{"compound": "rhombohedral Pt2CuZn", "space_group": "R-3m", "system": "(11-20) facet, 8.3 Å thick film", "method": "PBEsol", "near-Fermi-level density of states (DOS, window half-width ≈ 0.2 eV) [states/eV per atom]": 0.543}
{"compound": "tetragonal Hf3Co2Cu", "space_group": "P4/mmm", "system": "Fe-for-Cu substitution, 1 of 4 replaced", "method": "r²SCAN", "remark": "doubtful: the cells may be in different spin or electronic states, so their differences needn't come from the stated change", "ΔE_sub [eV]": -2.59}
{"compound": "cubic Cu3AsS4", "space_group": "P-43m", "system": "vanadium-for-As substitution, 1 of 4 replaced", "method": "PBEsol+DMFT", "max. long-lived d moment (PM state) [μ_B]": 0.068, "highest instantaneous on-site magnetic moment of the d electrons [μ_B]": 1.823}
{"compound": "hexagonal TiCuAl", "space_group": "P-6m2", "system": "(11-20) facet, 6.3 Å thick film", "method": "r²SCAN", "average nearest-neighbor distance [Å]": 2.526, "slab thickness between the outermost nuclei [Å]": 4.436, "minimum nearest-neighbour distance [Å]": 2.371}